Calculated properties

Q: What does ωB97M-V/SMD//B3LYP-D4 with no outer waters give for Co(C<sub>10</sub>H<sub>12</sub>N<sub>2</sub>O<sub>8</sub>)(OH)³⁻ (aq) (distorted octahedral, quartet, ligand bound by 2 amine N and 3 carboxyl O; ligand, in any protonation state: ethylenediaminetetraacetate)?
A: The Co partial atomic charge (IAO) is 1.35 e, the intrinsic atomic orbital charge on the ethylenediaminetetraacetate ligand is -3.53 e, the IAO charge on the hydroxide ligand is -0.82 e, the highest IAO charge on any H atom is 0.356 e and the atomic spin population of cobalt is 2.75.